Calculated properties

TaN in P-6m2, migration of the He interstitial, highest TS for [001] diffusion, He coordination: 3 Ta + 3 N by r²SCAN → nearest He–Ta separation 1.94 Å, nearest He–N separation 1.95 Å, distance from He to the nearest ideal Ta lattice site 1.81 Å, He jump distance 1.36 Å